First-principles data

## amorphous InGaZnO4 (cooled at 270 K/ps), O atom (bonded to 2 Ga and 1 Zn; 3.35 Å from the defect) at an O vacancy holding one H (charge +1; as H on metal; the missing O was bonded to 1 In and 3 Zn; nearest metals Zn at 1.9 Å, Zn at 1.9 Å, Zn at 2.3 Å, In at 2.4 Å and Ga at 3.6 Å)
HSE06 on r²SCAN geometries results
remark: such values missed their lab check; a learned potential made the glass
quadrupole coupling C_Q of ¹⁷O: 5.48 MHz

## slab model of the orthorhombic Pca21 HfO2 (001) surface (free-standing, 8 cation layers), polar axis c, with 2 H2O taken up on each face and 1 × (H⁺ taken off on the positive face and H⁺ added on the negative face) per 26 Å² cell
r²SCAN+rVV10 results
remark: not checked against measurements
polar displacement in the film's middle as a share of the bulk's (along the bulk's direction): 108 %
polar displacement of the cations relative to the anions in the film's middle (in-plane magnitude): 0.002 Å
polar displacement of the cations relative to the anions in the film's middle (toward the positive face): 0.311 Å

## amorphous In-Ga-Zn oxide (In:Ga:Zn = 1:2:1), O atom (of a hydroxyl; neighbours Ga at 1.89 Å (which has 4 O), Ga at 2.19 Å (5 O); H at 0.999 Å; 1.0 Å from the defect) at an O vacancy holding two H (charge +2; as one H on metal and a hydroxyl; the missing O was bonded to 1 In, 2 Ga and 1 Zn; nearest metals Ga at 1.7 Å, Ga at 2.2 Å, In at 2.4 Å, Zn at 2.5 Å and Zn at 3.6 Å)
r²SCAN results
remark: such values missed their lab check; a learned potential made the glass
quadrupole coupling C_Q of ¹⁷O: 5.33 MHz
field-gradient asymmetry η: 0.52

## amorphous SiO2 surface at a coverage of 4.1 OH per nm², C atom (in C12H33HfN4; bonded to 3 H and N; C-N 1.44 Å; one of 3 alike) of reacted Hf(NEtMe)4 (turned into C12H33HfN4 (with H from the slab, on O)), coverage 0.69 per nm²
HSE06 ΔSCF on r²SCAN+rVV10 geometries results
remark: its lab check passed, but had no case like this; one small patch, and a learned potential made the glass; the surface is metastable, as it has a lower form; other products may be lower
core-level C 1s binding energy (from the vacuum level of the adsorbate-free surface, calibrated to one measured line): 290.04 eV

## PbZrO3 in Pbam, Mg on Zr's site
HSE06 results
remark: a further charge may be stable
highest stable charge: 0.00 e
lowest stable charge: -2 e

## formation of [Fe(C2H6O2)(H2O)4]³⁺ from [Fe(H2O)6]³⁺ and C2H6O2 in aqueous solution with release of 2 H2O, ligand, in any protonation state: ethylene glycol
ωB97M-V/SMD//B3LYP-D4 with no outer waters results
remark: this method missed its lab check; the method's mean absolute error on like measurements is 8.1 log units
log10 of the binding constant at 25 °C: 0.7
standard Gibbs energy of reaction at 25 °C: -3.8 kJ/mol

## ring cleavage of cyclo[CHCHCHCHCHCHCHCH]* to give CHCHCHCHCHCHCHCH* on the (111) facet of Cu
r²SCAN+rVV10//rev-vdW-DF2 results
remark: not checked against measurements
reaction energy (each species adsorbed separately): 0.98 eV

## amorphous multicomponent oxide with In, Ga and Zn cations in a mole ratio of 1:1:2, O atom (of a hydroxyl; neighbours In at 2.12 Å (which has 5 O), In at 2.17 Å (5 O); H at 0.981 Å; 0.98 Å from the defect) at interstitial H (charge -1; as a hydroxyl; nearest metals In at 2.5 Å, In at 2.6 Å, In at 2.8 Å, Zn at 2.8 Å and Ga at 3.0 Å)
r²SCAN results
remark: not checked against measurements; a learned potential made the glass; metals trap two of the electrons, and in HSE06 such forms are almost never as stable as charge +1; includes a lasting rearrangement of the glass; without the cell's charged background, about 0.2 eV higher per unit of positive charge; with the core hole its sign may differ
initial-state O 1s binding-energy shift (relative to its element's mean in the defect-free film): 0.51 eV
initial-state O 1s binding-energy shift (relative to the same atom without the defect): 0.91 eV

## Si0.5Ge0.5(100) 2×1 with a single H bonded to each dimer atom, etch step (*Ge)2(*GeH)SiH + HF(g) → (*Ge)2SiHF + *GeH2 (HF breaking the Si-Ge dimer bond), at a site where one Si atom starts bonded to H at 1.49, Ge at 2.38, Ge at 2.39, Ge at 2.44 Å, 1.22 nm² cell
transition-state theory on RPBE//r²SCAN+rVV10 results
remark: r2SCAN+rVV10 missed its lab check on barriers; one random arrangement of the alloy
log10 of the rate of crossing the barrier in s⁻¹ (from the gas at 1 Torr, per free site, 25 °C): -20.5
log10 of the rate of crossing the barrier in s⁻¹ (from the gas at 1 Torr, per free site, 250 °C): -10.2
log10 of the rate of crossing the barrier in s⁻¹ (from the gas at 1 Torr, per free site, 600 °C): -4.7

## the reaction CF3C(O)2CHC(CF3)O* → CHC(CF3)O* + CF3C(O)O* on Rh(211)
rev-vdW-DF2 results
C-C distance in the transition state (breaking bond): 1.97 Å
magnitude of the transition state's imaginary frequency (rigid slab): 391 cm-1
net Bader charge on the adsorbate in the transition state: -1.24 e
zero-point correction to the forward barrier: -0.02 eV

## bond scission of adsorbed BHF2 that gives BF2* and H* on molybdenum (321)
harmonic transition-state theory on r²SCAN+rVV10//rev-vdW-DF2 results
remark: the same calculation in rev-vdW-DF2 missed its lab check on barriers
log10 of the forward rate constant in s⁻¹ (200 °C): 12.5
log10 of the forward rate constant in s⁻¹ (300 °C): 12.7
log10 of the forward rate constant in s⁻¹ (400 °C): 12.9
log10 of the backward rate constant in s⁻¹ (300 °C, per site at unit coverages): 9.5
log10 of the reaction probability per collision from the gas (300 °C): 0.0

## H + Cu system (two neutral atoms in free space), lowest electronic state found, spin-unrestricted
scalar-relativistic r²SCAN results
expectation value of S² (0.6 Å apart): 0.00
expectation value of S² (0.7 Å apart): 0.00
expectation value of S² (0.8 Å apart): 0.00
expectation value of S² (0.9 Å apart): 0.00
expectation value of S² (1 Å apart): 0.00
expectation value of S² (1.1 Å apart): 0.00

## 0.25 ML O(hcp)/Ru(0001)-(2×2), C atom (bonded to N and 3 C) of intact adsorbed tBuNH2, coverage 0.99 per nm²
RPBE ΔSCF on r²SCAN+rVV10 geometries results
remark: its lab check passed, but had no case like this; the hole is probably overscreened in this small cell
core-level C 1s binding energy (from the Fermi level, calibrated to one measured line): 286.08 eV

## amorphous multicomponent oxide with In, Ga and Zn cations in a mole ratio of 3:1:2, In atom (bonded to 5 O at 2.03 to 2.25 Å), defect-free, quenched sample 6
r²SCAN with semicore states results
remark: such values missed their lab check, which had only other elements; a learned potential made the glass
quadrupole coupling C_Q of ¹¹⁵In: 128 MHz

## gaseous RuO4⁺, doublet, cation of: ruthenium tetroxide
ωB97X-D3(BJ) results
Hirshfeld charge on the Ru atom: 1.20 e
least positive Hirshfeld charge on one O atom: -0.09 e
most positive Hirshfeld charge on one O atom: -0.01 e
Hirshfeld spin population on the Ru atom: -0.18
lowest Hirshfeld spin population on one O atom: -0.18
highest Hirshfeld spin population on one O atom: 0.78

## orthorhombic (Pca2_1) Hf0.5Zr0.5O2(001) ferroelectric capacitor with Ta-terminated TaN(111) electrodes at zero bias, 8 cation planes thick, ordered alloy, rock-salt TaN strained to fit the film, abrupt single-domain model, polarization counted from cubic fluorite, polarized from bottom to top, with one O vacancy in the outermost layer at the top interface, one per 79 Å², neutral cell, planes counted from the interface that the polarization points away from
r²SCAN+rVV10 results
remark: not checked against measurements; an electrode reconstructed
defect-induced band shift relative to the Fermi level in cation plane 7: -0.06 eV
defect-induced band shift relative to the Fermi level in cation plane 8: -0.03 eV

## C15 NaPt2 in Fd-3m, r2SCAN structure
r²SCAN with spin–orbit coupling results
mean Fermi velocity: 6.58 ×10⁵ m/s

## otherwise H-covered 4H-SiC(000-1) with bilayer steps, band of the umbrella of SiH3 bonded to Si (one mode per cell) at the reacting site after the step SiH4(g) → SiH3* + H* (at an atom of a step's edge and the lower terrace's nearest (bare Si and bare C); with very narrow terraces), 2.6 nm² cell
rev-vdW-DF2 results
remark: the product may have lower forms
harmonic wavenumber: 862 cm-1

## alpha-N4Si3, Pt_i defect
HSE06 results
remark: a lower state may be missing; spin-orbit coupling matters here, and is left out; less sure for a partly filled d or f shell; the host's gap may be too narrow; this method missed its lab check
transition level above valence band (+2/+1): 1.12 eV
transition level below conduction band (+2/+1): 5.01 eV
transition level above valence band (+1/0): 2.18 eV
transition level below conduction band (+1/0): 3.95 eV
transition level above valence band (0/-2): 4.46 eV
transition level below conduction band (0/-2): 1.67 eV

## gaseous VH3, name: vanadium trihydride
binary-encounter-Bethe (BEB) theory on Hartree-Fock orbitals with an ωB97M-V threshold results
remark: not checked against measurements; its ionization threshold is unsure; Hartree-Fock's electronic state may differ from DFT's
total electron-impact ionization cross section at 10 eV: 0.0800 Å²
total electron-impact ionization cross section at 12 eV: 0.481 Å²
total electron-impact ionization cross section at 15 eV: 1.47 Å²
total electron-impact ionization cross section at 20 eV: 2.95 Å²
total electron-impact ionization cross section at 30 eV: 4.56 Å²
total electron-impact ionization cross section at 50 eV: 5.48 Å²

## gas-phase dissociation InH2(SiMe3) → InH(SiMe3) + H
B2GP-PLYP-D3(BJ)//ωB97X-D3(BJ) results
remark: not checked against measurements
bond dissociation energy at 0 K: 2.85 eV

## Si–N bond cleavage by H2O in the hydrogen-rich nitride or polysilazane cluster model SiH3-NHSiH3 in aqueous solution, 3 further explicit waters, in pure water, associative path
PBE0-D3(BJ)/SMD//B3LYP-D4 results
remark: this method missed its lab check; ωB97M-V's Si-N barriers are far below those from measured etch rates
Gibbs energy barrier at 25 °C (largest rise from the reactants or any minimum reached first): 90.0 kJ/mol
log10 of the Eyring rate per bond in s⁻¹ (25 °C, in pure water): -3.0

## amorphous SiO2 film on a β-Ga2O3(-201) substrate, O atom (bonded to 2 Si at 1.61 to 1.63 Å with an angle of 170°; 1.4 Å into the amorphous SiO2 from the interface) in a stack
r²SCAN ΔSCF on HSE06 geometries results
remark: atoms' shifts narrowly missed their lab check; one small model of the interface; includes this model's interface dipole
core-level O 1s binding-energy shift (relative to the mean line inside the β-Ga2O3): 1.47 eV

## SiHMe3 adsorbed on bare NiSi(010), in the setting Pnma, whose b is the shortest axis, coverage 0.89 per nm², intact
vdW-DF2 results
remark: not checked against measurements; the thin slab distorts; the surface is metastable, as it has a lower form
adsorption energy (negative if bound): -0.46 eV